First-principles data

Within WC, SnTi₃Se₈ in P4̄ is found to have a me* of 0.98 m0.